Formula & Symmetry & System & Theory & Remark & Bi 4f binding energy minus that of bismuth substituting for silicon in charge state +1 [eV] & Initial-state Bi 4f binding-energy shift with respect to the Bi_Si defect with charge +1 [eV] & Final-state contribution to the Bi 4f core-level shift relative to Bi on the Si site in charge state +1 [eV] \\
\hline
diamond cubic Si & Fd-3m & Bi on Si's site next to Sb on Si's site, charge 0, atom: Bi with 3 Si at 2.64 to 2.65 Å and 1 Sb at 3.14 Å, part of the defect & r2SCAN ΔSCF & such values missed their lab check, which had only other elements; one k-point can split like atoms by about 0.3 eV; the frozen core may make Bi's shifts too large & -0.94 & -0.87 & -0.07 \\